1. Cu3Au12In [P4/mmm]: r2SCAN meta-GGA 5p-projected electron count per In site in the occupied bands 2.4, occupied In 5p band centre relative to E$_F$ -4.44 eV